First-principles data

orthorhombic Mn3 Ni5 Pt2 in Pmmm, (1 1 0) face, 6.3 Å film; DFT-r2SCAN; E_vac − EF 4.71 eV
orthorhombic Mg1 O2 Sn1 in Ama2, (0 1 0) face, 9.3 Å film; r2SCAN+rVV10; ionization energy 4.48 eV
triclinic B4 Cu1 Li6 O10 in P1, neutral lithium vacancy defect (site 6 of 6), 42-atom cell; AM05; theoretical largest eigenvalue gap in the neighborhood of the Fermi level 3.090 eV; theoretical HOMO-LUMO energy gap ΔEHL 0.200 eV
hexagonal Ca6 Pd1 Sb2 in P-62m; DFT-PBEsol; mean density of states in a window of roughly ±0.4 eV centred on EF 0.602 states/eV per atom
tetragonal Au5 Cu4 in I4/mmm; EAM (force field); incompressibility 142 GPa
tetragonal Cl5 Cs2 F1 Ir1 in I4mm, (1 0 0) face, 14.2 Å film; DFT-r2SCAN (remark: doubtful: the smearing may have much effect on the result); electron affinity 5.99 eV
orthorhombic Br2 I1 Ti1 in Amm2; HSE06+D3(BJ); theoretical largest eigenvalue gap in the neighborhood of the Fermi level 1.496 eV; theoretical HOMO-LUMO energy gap ΔEHL 1.496 eV
Rh3 Sc1 Y2, (010)-oriented slab, about 14 Å thick ({110} on the underlying cubic axes), with Co for the outermost Rh; DFT-r2SCAN; E_vac − EF 3.29 eV
cubic Al1 La3 O1 in Pm-3m; DFT-PBEsol; mean density of states in a window of roughly ±0.4 eV centred on EF 0.682 states/eV per atom
monoclinic Be1 K2 O2 in P2₁/c; DFT-r2SCAN; theoretical largest eigenvalue gap in the neighborhood of the Fermi level 3.663 eV; theoretical HOMO-LUMO energy gap ΔEHL 3.663 eV
Ba3Ni2O6 in I4/mmm, Pt substituting for Ni, 1 in 8; DFT-r2SCAN (remark: doubtful: the run may have ended in a false, metastable or unconverged electronic or spin state); mean density of states in a window of roughly ±0.4 eV centred on EF 0.542 states/eV per atom; spin polarization around the Fermi energy 15.03 %; net μ_spin per cell 7.48 μ_B; maximum local spin moment 1.226 μ_B
Ti₂AlC MAX phase in P6₃/mmc, vanadium substituting for aluminum, 1 in 8; DFT-r2SCAN; lattice constant a 3.046 angstrom; c lattice constant 13.76 angstrom; average bond length at the dopant site (12 nearest neighbors) 2.966 angstrom; relative change in volume per atom -0.266 %
CaLaPd4Ga2, (11-20) film, about 9 Å thick, with Sr for the outermost Ca; DFT-r2SCAN; mean density of states in a window of roughly ±0.2 eV centred on EF 0.562 states/eV per atom
tetragonal Cl3 K1 Mg1 in P4/mbm; DFT-r2SCAN; lattice constant a 6.909 angstrom; c lattice constant 5.061 angstrom
tetragonal Al2 Ti3 Zn1 in P4/mmm, (1 0 1) face, 10.8 Å film; DFT-HSE06; theoretical electronic band gap 0.00 eV
Ga5Al2P4As3 in R3m, Si substituting for Al (next to 1 As and 3 P), 1 in 6; DFT-HSE06; theoretical largest eigenvalue gap in the neighborhood of the Fermi level 1.617 eV; theoretical HOMO-LUMO energy gap ΔEHL 0.000 eV